Ga$_{2}$AlP$_{3}$ (Cm), Vac$_{Al}^{0}$ (site 1 of 2), 36-site supercell
functional: r2SCAN meta-GGA
remark: doubtful: the moment doesn't fit the electron count, so bands are partly filled on this k-mesh
cell spin magnetic moment: 2.667 Bohr magnetons
max. atomic spin moment m$_{s}$: 0.368 Bohr magnetons

AlN (Fm-3m)
functional: HSE06 hybrid DFT
calculated largest gap near E$_{F}$: 6.070 eV
calculated gap between the highest occupied and lowest unoccupied levels: 6.070 eV
experiment: AlN (wurtzite, P63mc): band gap 6.0 eV (300 K)

Ca$_{4}$Zn$_{3}$Sn(10$\bar{1}$0) slab (R$\bar{3}$m), film 7.5 angstroms in thickness
functional: r2SCAN+SOC
electronic density of states near the Fermi level (within about 0.2 eV): 0.672 states/eV per atom

Ti$_{3}$MnPd$_{4}$(110) slab (P4/mmm), film 10.9 angstroms in thickness
functional: r2SCAN meta-GGA
remark: doubtful
magnetic moment per atom: 0.12 μB per atom

Au$_{2}$GeBi$_{2}$(010) slab (P$\bar{1}$), film 12.0 angstroms in thickness
functional: r2SCAN meta-GGA
electron work function: 4.12 eV

YZr4Ru5 (P4/mmm)
functional: r2SCAN+D3(BJ)
electronic density of states near the Fermi level (within about 0.4 eV): 0.284 states/eV per atom

CrCo3Rh5 (Imm2)
functional: DFT (PBEsol)
remark: doubtful
enthalpy of formation: 0.00 eV/atom

Cr3Si (Pm-3n), Mg substituting for Si, 1 in 8
functional: OFR2
electronic density of states near the Fermi level (within about 0.4 eV): 0.668 states/eV per atom

RhPt$_{2}$Zn$_{3}$(101) slab (P4/mmm), film 11.4 angstroms in thickness
functional: r2SCAN meta-GGA
electron work function: 4.59 eV

HfTeHI (R3m), Vac$_{I}^{0}$, vs. pure elements, 28 atoms/cell
functional: MACE-MPA-0+D3(BJ) (machine-learned potential)
formation energy: 2.98 eV

ordered In$_{0.75}$Al$_{0.25}$Sb (Cm), Bi$_{Sb}$ (site 6 of 8), 1 out of 16
functional: r2SCAN+rVV10
substitution energy E$_{sub}$: 0.41 eV

Mg$_{2}$Pt$_{3}$Pd$_{8}$(010) slab (P$\bar{1}$), film 5.9 angstroms in thickness
functional: r2SCAN meta-GGA
mean nearest-neighbour distance: 2.666 angstrom
vertical distance between the film's topmost and bottommost nuclei: 5.161 angstrom
shortest interatomic distance: 2.637 angstrom

RhSn (P63/mmc), (11-20) surface, 7.8 Å film
functional: MS-B86bl
electron work function: 4.27 eV

TiTaO$_{4}$, film, in (010) orientation,, ~11 Å thick, indexed on the ordered crystal's axes, outermost O replaced by Se
functional: DFT (PBEsol)
calculated E$_{g}$: 0.00 eV

Ca$_{2}$IrPt$_{3}$Si$_{4}$ (P$\bar{4}$m2), Vac$_{Ca}^{0}$, vs. pure elements, 30 atoms/cell
functional: HSE06 hybrid DFT
remark: doubtful: it includes the strain energy of another functional's geometry
formation energy: 3.53 eV

MnIr$_{4}$(001) slab (I4/m), film 3.8 angstroms in thickness
functional: BLYP
remark: not the ground state; doubtful
magnetic moment per atom: 0.73 μB per atom

Mg$_{8}$Ga (I4/mmm)
functional: DFT (PBEsol)
enthalpy of formation: -0.02 eV/atom

KZrSe$_{2}$F(010) slab (P2$_{1}$/m), film 7.7 angstroms in thickness
functional: r2SCAN meta-GGA
mean nearest-neighbour distance: 2.304 angstrom
vertical distance between the film's topmost and bottommost nuclei: 8.158 angstrom
shortest interatomic distance: 1.918 angstrom

Ti$_{3}$Cu$_{2}$AgS$_{8}$ (R$\bar{3}$m)
functional: DFT (PBEsol)
enthalpy of formation: -0.94 eV/atom

WMo$_{8}$ (I4/mmm), O$_{i}^{0}$, tungsten-rich, 27 atoms/cell
functional: BEEF-vdW
remark: doubtful: it includes the strain energy of another functional's geometry
formation energy: 0.65 eV

NiNbP$_{2}$(11$\bar{2}$0) slab (P6$_{3}$/mmc), film 8.4 angstroms in thickness
functional: r2SCAN meta-GGA
electron work function: 4.52 eV

Nb$_{3}$Pd (Cmmm)
functional: HSE06 hybrid DFT
calculated E$_{g}$: 0.00 eV

Mn$_{5}$Co(100) slab (Cmmm), film 5.2 angstroms in thickness
functional: DFT (PBEsol)
remark: doubtful
electronic density of states near the Fermi level (within about 0.2 eV): 1.200 states/eV per atom
spin polarisation near the Fermi level: 2.88 %
max. atomic spin moment m$_{s}$: 2.914 Bohr magnetons

ZrTiC(110) slab (C2/m), film 12.2 angstroms in thickness
functional: SOGGA
electronic density of states near the Fermi level (within about 0.2 eV): 0.784 states/eV per atom